At the HSE06 level, CsCu2NbO4 (space group I4/mcm) shows a theoretical energy band gap of 3.64 eV.